HSE run on CaGeAs (P4/nmm) finished: theoretical bandgap energy = 0.00 eV